Computed values

When the (010) surface of K2AuAgO4 (space group Amm2) (6.4 Å film) is calculated with HSEsol, the theoretical minimum direct band gap is 2.005 eV.
We ran r2SCAN+SOC on AlGaIn₂Te₄ (space group I4̄2m, No. 121) (remark: doubtful: the gap is so narrow that the bands may be crossed or inverted) and found that its theoretical energy band gap is 0.1 eV.
When PtPdV6Si4 (space group Pm) is calculated with MS-PBEl, the theoretical energy band gap is 0.0 eV.
When a Cu₂AuRh(110) slab (space group P4/mmm, No. 123) (film thickness 7.8 Å) is calculated with DFT-PBEsol, the density of states within about 0.2 eV of the Fermi energy is 1.203 states/eV per atom.
When Al₆GaInP₄As₄ (space group Imm2, No. 44) is calculated with DFT-r2SCAN, the m_e* is 0.31 m_0.
When a PdCaGe(010) slab (space group P2₁/c, No. 14) (film thickness 11.4 Å) is calculated with DFT (LDA), the workfunction is 3.4 eV.
We ran DFT-PBEsol on K₂RbP (space group Fm3̄m, No. 225) and found that its min. optical phonon freq. at Γ (imag. as negative) is 70.98 cm⁻¹.
We ran DFT-HSE06 on φ-AgIn2 (space group I4/mcm) and found that its density of states within about 0.4 eV of the Fermi energy is 0.342 states/eV per atom.
We ran r2SCAN+SOC on a BiScS₂(010) slab (space group C2/c, No. 15) (film thickness 5.5 Å) and found that its conduction band minimum below the vacuum level is 4.2 eV.
When IrCs₂ClBr₅ (space group I4mm, No. 107) is calculated with DFT (LDA), the magnetization M is 0.1 μ_B/atom.
We ran DFT-r2SCAN on a Ti₃CN₂(110) slab (space group Cmcm, No. 63) (film thickness 8.0 Å) and found that its density of states within about 0.2 eV of the Fermi energy is 0.278 states/eV per atom.
We ran r2SCAN+D3(BJ) on a neutral F vacancy (site 1 of 2) in BaInVF6 (space group P3m1) (27-atom cell) and found that its total spin magnetic moment of the cell is 7 Bohr magnetons and its largest single-site spin moment (m_max) is 2.107 Bohr magnetons.